| crystal | symmetry | method | result | measured |
|---|---|---|---|---|
| L12 Pt3In | Pm-3m | MACE-MPA-0 (machine-learned potential) | longitudinal sound speed in the polycrystalline material 3.921 km/s; speed of sound (shear waves, polycrystal) 1.844 km/s; Debye temperature from elastic constants 241.9 K | Debye temperature = 272 K (Cu3Au type, calorimetric, extrapolated to 0 K) |
| Mg3PH3 | Pm-3m | PET-OMat-S (machine-learned potential) | lowest zone-center optical phonon frequency (negative if imaginary) -277.0 cm⁻¹ | - |